Formula & Space group & Theory & Maximum theoretical power conversion efficiency (PCE) of a solar absorber layer 100 nm thick [%] & Birefringence at a wavelength of 589 nm & 589 nm refractive index & Calculated absorption onset offset E_onset − Eg [eV] \\
\hline
NaZnP & P4/nmm & an independent-particle absorption spectrum (r²SCAN+rVV10, shifted to HSE06's gap) & 6.2 & 0.228 & 3.10 & 0.54 \\
SbTeI & C2/m & an independent-particle absorption spectrum (r²SCAN+rVV10, shifted to HSE06's gap) & 15.0 & 1.542 & 4.48 & 0.47 \\